Simulation summary

[DFT (PBE)] Ag7In3 (space group No. 156), -1.6% strain applied along the [0001] axis (remark: doubtful: the k-mesh, or the interpolation on it, may be too coarse): volume = 20.2 Å³ per atom
[DFT (PBEsol)] K6S4Zn (space group No. 186), -0.75% strain applied along the [11-20] axis: volume = 28.0 Å³ per atom
[DFT-LDA] BiISe (space group No. 62), +1.6% strain applied along the [010] axis: mean electron effective mass = 0.25 electron masses
[PET-OMAD-S (machine-learned potential)] ordered Al0.75In0.25P (space group No. 215), uniaxially strained by +1% along [001], zero transverse strain: lowest optical phonon at the zone centre (negative if imaginary) = 84.26 cm⁻¹